Compound & Space group & System & Method & Remark & Result \\
\hline
IrCu$_3$Al$_8$ & C222, orthorhombic & +1% equibiaxial strain in (001) & PBE & doubtful & strain energy 1.765 meV/atom \\
TiAsCl & P3m1, trigonal & +1% (0001) biaxial strain, out-of-plane dimension fixed & PET-OMAD-S+D3(BJ) (machine-learned potential) & - & strain energy 0.803 meV/atom; average in-plane stress (tensile positive) 0.716 GPa \\